amorphous indium gallium oxide with an atomic In:Ga ratio of 1:2, O atom (bonded to 3 Ga; 3.51 Å from the defect) at interstitial H (charge -1; as H on metal; nearest metals Ga at 1.5 Å, Ga at 2.5 Å, Ga at 3.0 Å, Ga at 3.1 Å and Ga at 3.3 Å) | r²SCAN (remark: such values missed their lab check; a learned potential made the glass; usually not the lowest form at this charge) | ¹⁷O quadrupolar coupling constant C_Q 5.60 MHz | electric field gradient asymmetry parameter 0.23
amorphous Ga-Zn oxide (Ga:Zn = 5:1), O atom (bonded to 3 Ga; 3.73 Å from the defect) at interstitial H (charge -1; as a hydroxyl; nearest metals Zn at 2.3 Å, Ga at 2.3 Å, Ga at 2.4 Å, Ga at 2.7 Å and Ga at 3.0 Å) | LAK on r2SCAN geometries (remark: such values missed their lab check; a learned potential made the glass; metals trap two of the electrons; includes a lasting rearrangement of the glass) | ¹⁷O quadrupolar coupling constant C_Q 5.01 MHz
amorphous indium gallium oxide with an atomic In:Ga ratio of 2:1, O atom (bonded to 3 In and 1 Ga at 1.93 to 2.41 Å), melt-quench model no. 4, without defects | HSE06 on r2SCAN geometries (remark: such values missed their lab check; a learned potential made the glass) | ¹⁷O quadrupolar coupling constant C_Q -2.76 MHz
amorphous gallium zinc oxide with an atomic Ga:Zn ratio of 1:1, O atom (bonded to 3 Ga; 3.61 Å from the defect) at interstitial H (charge -1; as H on metal; nearest metals Zn at 1.6 Å, Zn at 2.0 Å, Zn at 3.2 Å, Ga at 3.2 Å and Zn at 3.5 Å) | LAK on r2SCAN geometries (remark: such values missed their lab check; a learned potential made the glass; usually not the lowest form at this charge) | ¹⁷O quadrupolar coupling constant C_Q 5.31 MHz
non-crystalline In–Ga–Zn oxide with [In]:[Ga]:[Zn] = 1:3:6, O atom (bonded to 4 Zn; 2.61 Å from the defect) at an O vacancy holding two H (charge 0; as two H on metals; the missing O was bonded to 4 Zn; nearest metals Zn at 1.8 Å, Zn at 2.1 Å, Zn at 2.4 Å, Zn at 2.8 Å and Ga at 3.4 Å) | LAK on r2SCAN geometries (remark: such values missed their lab check; a learned potential made the glass) | ¹⁷O quadrupolar coupling constant C_Q 1.74 MHz
amorphous Ga-Zn oxide (Ga:Zn = 1:5), O atom (bonded to 3 Ga; 3.87 Å from the defect) at interstitial H (charge +1; as a hydroxyl; nearest metals Ga at 2.5 Å, Zn at 2.6 Å, Zn at 2.9 Å, Zn at 2.9 Å and Zn at 3.0 Å) | LAK on r2SCAN geometries (remark: such values missed their lab check; a learned potential made the glass) | ¹⁷O quadrupolar coupling constant C_Q 5.69 MHz
non-crystalline In–Ga–Zn oxide with [In]:[Ga]:[Zn] = 4:1:1, O atom (bonded to 2 Ga and 1 Zn; 4.00 Å from the defect) at an O vacancy (charge 0; the missing O was bonded to 2 In, 1 Ga and 1 Zn; nearest metals Zn at 1.7 Å, Ga at 1.7 Å, In at 2.4 Å, In at 2.4 Å and Ga at 3.3 Å) | r²SCAN (remark: such values missed their lab check; a learned potential made the glass) | ¹⁷O quadrupolar coupling constant C_Q 5.12 MHz | electric field gradient asymmetry parameter 0.66
non-crystalline In–Ga–Zn oxide with [In]:[Ga]:[Zn] = 3:2:1, O atom (bonded to 1 In and 2 Ga; 3.00 Å from the defect) at interstitial H (charge -1; as a hydroxyl; nearest metals Ga at 2.4 Å, In at 2.5 Å, In at 2.8 Å, In at 3.0 Å and In at 3.6 Å) | LAK on r2SCAN geometries (remark: such values missed their lab check; a learned potential made the glass; it may ionize in a larger cell; metals trap two of the electrons, and in HSE06 such forms are almost never as stable as charge +1; the sign means little, as η is near 1) | ¹⁷O quadrupolar coupling constant C_Q 3.91 MHz
amorphous indium gallium oxide with an atomic In:Ga ratio of 1:1, O atom (bonded to 3 Ga; 3.85 Å from the defect) at an O vacancy with one H 2.1 Å away (charge -1; as H on metal; the missing O was bonded to 3 Ga; the metals nearest to the vacant site are Ga at 1.7 Å, In at 1.7 Å, Ga at 2.7 Å, Ga at 3.3 Å and Ga at 3.4 Å) | r²SCAN (remark: such values missed their lab check; a learned potential made the glass; metals trap two of the electrons, and in HSE06 such forms are almost never as stable as charge +1; includes a lasting rearrangement of the glass) | ¹⁷O quadrupolar coupling constant C_Q 5.30 MHz | electric field gradient asymmetry parameter 0.49
non-crystalline In–Ga–Zn oxide with [In]:[Ga]:[Zn] = 10:1:1, O atom (bonded to 3 In and 1 Zn; 2.81 Å from the defect) at an O vacancy holding one H (charge +1; as H on metal; the missing O was bonded to 3 In and 1 Ga; nearest metals Ga at 1.8 Å, In at 2.2 Å, In at 2.5 Å, In at 2.8 Å and In at 3.6 Å) | r²SCAN (remark: such values missed their lab check; a learned potential made the glass; the structure isn't a minimum in HSE06) | ¹⁷O quadrupolar coupling constant C_Q 1.28 MHz | electric field gradient asymmetry parameter 0.83
amorphous indium gallium oxide with an atomic In:Ga ratio of 3:1, O atom (bonded to 3 In and 1 Ga; 3.70 Å from the defect) at interstitial H (charge +1; as a hydroxyl; nearest metals Ga at 2.5 Å, In at 2.5 Å, Ga at 2.7 Å, In at 2.7 Å and Ga at 3.0 Å) | r²SCAN (remark: such values missed their lab check; a learned potential made the glass; includes a lasting rearrangement of the glass) | ¹⁷O quadrupolar coupling constant C_Q 2.92 MHz | electric field gradient asymmetry parameter 0.66
amorphous indium gallium oxide with an atomic In:Ga ratio of 1:5, O atom (bonded to 3 Ga; 2.94 Å from the defect) at an O vacancy (charge 0; the missing O was bonded to 1 In and 2 Ga; nearest metals Ga at 1.6 Å, Ga at 2.1 Å, In at 2.2 Å, Ga at 3.0 Å and Ga at 3.3 Å) | r²SCAN (remark: such values missed their lab check; a learned potential made the glass) | ¹⁷O quadrupolar coupling constant C_Q 5.21 MHz | electric field gradient asymmetry parameter 0.23
non-crystalline In–Ga–Zn oxide with [In]:[Ga]:[Zn] = 5:1:6, O atom (bonded to 2 In and 1 Zn; 2.94 Å from the defect) at an O vacancy (charge 0; the missing O was bonded to 2 In and 1 Ga; nearest metals In at 1.6 Å, Ga at 1.7 Å, In at 2.4 Å, Zn at 3.3 Å and In at 3.6 Å) | HSE06 on r2SCAN geometries (remark: such values missed their lab check; a learned potential made the glass; it may ionize in a larger cell) | ¹⁷O quadrupolar coupling constant C_Q 4.37 MHz
amorphous In-Zn oxide (In:Zn = 1:3), O atom (bonded to 1 In and 3 Zn; to 4 Zn without the defect; 2.95 Å from the defect) at an O vacancy (charge +2; the missing O was bonded to 1 In and 2 Zn; nearest metals Zn at 2.2 Å, In at 2.2 Å, Zn at 2.2 Å, Zn at 2.5 Å and Zn at 2.8 Å) | LAK on r2SCAN geometries (remark: such values missed their lab check; a learned potential made the glass) | ¹⁷O quadrupolar coupling constant C_Q 1.59 MHz
non-crystalline In–Ga–Zn oxide with [In]:[Ga]:[Zn] = 2:1:3, O atom (bonded to 1 In and 3 Zn; 3.83 Å from the defect) at interstitial H (charge -1; as a hydroxyl; nearest metals Zn at 2.1 Å, Zn at 2.3 Å, Zn at 2.4 Å, In at 2.5 Å and In at 2.7 Å) | r²SCAN (remark: such values missed their lab check; a learned potential made the glass; the structure isn't a minimum in HSE06; metals trap two of the electrons, and in HSE06 such forms are almost never as stable as charge +1; includes a lasting rearrangement of the glass; the sign means little, as η is near 1) | ¹⁷O quadrupolar coupling constant C_Q -1.57 MHz | electric field gradient asymmetry parameter 0.97
non-crystalline In–Ga–Zn oxide with [In]:[Ga]:[Zn] = 1:1:4, O atom (bonded to 2 In and 2 Zn; 2.39 Å from the defect) at an O vacancy with one H 4.2 Å away (charge -1; as H on metal; the missing O was bonded to 1 In and 3 Zn; the metals nearest to the vacant site are Ga at 1.5 Å, In at 1.8 Å, Zn at 2.5 Å, Zn at 2.6 Å and Zn at 3.3 Å) | HSE06 on r2SCAN geometries (remark: such values missed their lab check; a learned potential made the glass; metals trap two of the electrons, and in HSE06 such forms are almost never as stable as charge +1) | ¹⁷O quadrupolar coupling constant C_Q -3.90 MHz
amorphous indium zinc oxide with an atomic In:Zn ratio of 1:5, O atom (bonded to 4 Zn at 1.94 to 2.00 Å) (the highest in coupling of 3 such), melt-quench model no. 3, without defects | HSE06 on r2SCAN geometries (remark: such values missed their lab check; a learned potential made the glass) | ¹⁷O quadrupolar coupling constant C_Q 2.93 MHz
amorphous gallium zinc oxide with an atomic Ga:Zn ratio of 2:1, O atom (bonded to 2 Ga and 1 Zn at 1.87 to 1.96 Å), melt-quench model no. 4, without defects | r²SCAN (remark: such values missed their lab check; a learned potential made the glass) | ¹⁷O quadrupolar coupling constant C_Q 5.17 MHz | electric field gradient asymmetry parameter 0.25
amorphous indium zinc oxide with an atomic In:Zn ratio of 1:2, O atom (bonded to 2 In and 2 Zn at 2.01 to 2.34 Å), melt-quench model no. 5, without defects | HSE06 on r2SCAN geometries (remark: such values missed their lab check; a learned potential made the glass) | ¹⁷O quadrupolar coupling constant C_Q -3.96 MHz
non-crystalline In–Ga–Zn oxide with [In]:[Ga]:[Zn] = 3:1:1, O atom (bonded to 2 In and 1 Ga; 3.26 Å from the defect) at an O vacancy with one H 3.9 Å away (charge -1; as H on metal; the missing O was bonded to 2 In and 1 Zn; the metals nearest to the vacant site are Ga at 1.1 Å, Zn at 1.8 Å, Zn at 2.0 Å, In at 3.3 Å and Zn at 3.4 Å) | LAK on r2SCAN geometries (remark: such values missed their lab check; a learned potential made the glass; it may ionize in a larger cell; metals trap two of the electrons, and in HSE06 such forms are almost never as stable as charge +1) | ¹⁷O quadrupolar coupling constant C_Q -3.49 MHz
non-crystalline In–Ga–Zn oxide with [In]:[Ga]:[Zn] = 1:4:1, O atom (bonded to 1 In, 2 Ga and 1 Zn; 2.93 Å from the defect) at interstitial H (charge +1; as a hydroxyl; nearest metals Ga at 2.5 Å, Ga at 2.6 Å, Ga at 2.6 Å, Ga at 3.1 Å and Ga at 3.2 Å) | r²SCAN (remark: such values missed their lab check; a learned potential made the glass) | ¹⁷O quadrupolar coupling constant C_Q 3.94 MHz | electric field gradient asymmetry parameter 0.74
amorphous InGaZnO4 (cooled at 3 K/ps), O atom (bonded to 1 In, 1 Ga and 1 Zn; 2.75 Å from the defect) at an O vacancy holding one H (charge -1; as H on metal; the missing O was bonded to 1 In, 1 Ga and 1 Zn; nearest metals Ga at 1.6 Å, In at 1.9 Å, Zn at 1.9 Å, Ga at 3.2 Å and In at 3.5 Å) | HSE06 on r2SCAN geometries (remark: such values missed their lab check; a learned potential made the glass; metals trap two of the electrons, and in HSE06 such forms are almost never as stable as charge +1; includes a lasting rearrangement of the glass) | ¹⁷O quadrupolar coupling constant C_Q 4.65 MHz
non-crystalline In–Ga–Zn oxide with [In]:[Ga]:[Zn] = 1:3:2, O atom (bonded to 1 In and 2 Ga; 2.91 Å from the defect) at interstitial H (charge -1; as H on metal; nearest metals Zn at 1.8 Å, In at 2.0 Å, Zn at 2.0 Å, Ga at 3.1 Å and Zn at 3.6 Å) | HSE06 on r2SCAN geometries (remark: such values missed their lab check; a learned potential made the glass; usually not the lowest form at this charge; includes a lasting rearrangement of the glass) | ¹⁷O quadrupolar coupling constant C_Q 5.56 MHz
non-crystalline In–Ga–Zn oxide with [In]:[Ga]:[Zn] = 2:1:2, O atom (bonded to 2 In and 1 Ga; to 1 In, 1 Ga and 2 Zn without the defect; 2.87 Å from the defect) at an O vacancy (charge +2; the missing O was bonded to 2 In, 1 Ga and 1 Zn; nearest metals Ga at 1.6 Å, Zn at 2.1 Å, In at 2.6 Å, In at 2.8 Å and Zn at 3.4 Å) | HSE06 on r2SCAN geometries (remark: such values missed their lab check; a learned potential made the glass) | ¹⁷O quadrupolar coupling constant C_Q 5.50 MHz
non-crystalline In–Ga–Zn oxide with [In]:[Ga]:[Zn] = 2:3:1, O atom (bonded to 1 In and 2 Ga; 3.01 Å from the defect) at interstitial H (charge -1; as a hydroxyl; nearest metals Ga at 2.1 Å, Ga at 2.3 Å, In at 2.4 Å, Zn at 2.7 Å and Zn at 3.2 Å) | r²SCAN (remark: such values missed their lab check; a learned potential made the glass; the structure isn't a minimum in HSE06; metals trap two of the electrons, and in HSE06 such forms are almost never as stable as charge +1) | ¹⁷O quadrupolar coupling constant C_Q 5.93 MHz | electric field gradient asymmetry parameter 0.23
amorphous indium zinc oxide with an atomic In:Zn ratio of 2:1, O atom (bonded to 3 In and 1 Zn; 2.63 Å from the defect) at an O vacancy with one H 3.7 Å away (charge -1; as H on metal; the missing O was bonded to 1 In and 2 Zn; the metals nearest to the vacant site are Zn at 1.7 Å, In at 1.8 Å, Zn at 1.8 Å, Zn at 3.0 Å and In at 3.4 Å) | r²SCAN (remark: such values missed their lab check; a learned potential made the glass; it may ionize in a larger cell; metals trap two of the electrons, and in HSE06 such forms are almost never as stable as charge +1) | ¹⁷O quadrupolar coupling constant C_Q -2.53 MHz | electric field gradient asymmetry parameter 0.81
amorphous indium zinc oxide with an atomic In:Zn ratio of 1:1, O atom (bonded to 1 In and 2 Zn; 3.33 Å from the defect) at an O vacancy with one H 2.0 Å away (charge -1; as H on metal; the missing O was bonded to 1 In and 3 Zn; the metals nearest to the vacant site are In at 1.6 Å, Zn at 1.9 Å, Zn at 2.1 Å, Zn at 2.6 Å and Zn at 3.3 Å) | HSE06 on r2SCAN geometries (remark: such values missed their lab check; a learned potential made the glass; it may ionize in a larger cell; metals trap two of the electrons, and in HSE06 such forms are almost never as stable as charge +1) | ¹⁷O quadrupolar coupling constant C_Q 3.87 MHz
a-In2O3, O atom (bonded to 3 In; 3.15 Å from the defect) at interstitial H (charge -1; as a hydroxyl; nearest metals In at 2.6 Å, In at 2.7 Å, In at 2.8 Å, In at 2.8 Å and In at 2.9 Å) | HSE06 on r2SCAN geometries (remark: such values missed their lab check; a learned potential made the glass; metals trap two of the electrons, and in HSE06 such forms are almost never as stable as charge +1; includes a lasting rearrangement of the glass; the sign means little, as η is near 1) | ¹⁷O quadrupolar coupling constant C_Q -4.17 MHz
non-crystalline In–Ga–Zn oxide with [In]:[Ga]:[Zn] = 1:2:1, O atom (bonded to 3 In; 2.99 Å from the defect) at interstitial H (charge +1; as a hydroxyl; nearest metals Ga at 2.4 Å, Ga at 2.5 Å, Zn at 2.9 Å, In at 3.1 Å and Ga at 3.2 Å) | LAK on r2SCAN geometries (remark: such values missed their lab check; a learned potential made the glass; the sign means little, as η is near 1) | ¹⁷O quadrupolar coupling constant C_Q -4.05 MHz
non-crystalline In–Ga–Zn oxide with [In]:[Ga]:[Zn] = 3:1:2, O atom (neighbours Ga at 1.83 Å (which has 4 O), In at 2.11 Å (5 O), Zn at 2.18 Å (4 O), In at 2.33 Å (6 O); 1.65 Å from the defect) at an O vacancy (charge +2; the missing O was bonded to 1 In, 2 Ga and 1 Zn; nearest metals Zn at 2.2 Å, Ga at 2.3 Å, Ga at 2.4 Å, In at 2.5 Å and Zn at 3.4 Å) | LAK on r2SCAN geometries (remark: such values missed their lab check; a learned potential made the glass) | ¹⁷O quadrupolar coupling constant C_Q 3.24 MHz | electric field gradient asymmetry parameter 0.55
amorphous Ga2O3, O atom (bonded to 3 Ga at 1.83 to 1.98 Å) (the higher in coupling of 2 such), defect-free, quenched sample 8 | HSE06 on r2SCAN geometries (remark: such values missed their lab check; a learned potential made the glass) | ¹⁷O quadrupolar coupling constant C_Q 5.67 MHz
amorphous indium zinc oxide with an atomic In:Zn ratio of 5:1, O atom (bonded to 3 In at 2.05 to 2.21 Å), melt-quench model no. 7, without defects | HSE06 on r2SCAN geometries (remark: such values missed their lab check; a learned potential made the glass) | ¹⁷O quadrupolar coupling constant C_Q 3.50 MHz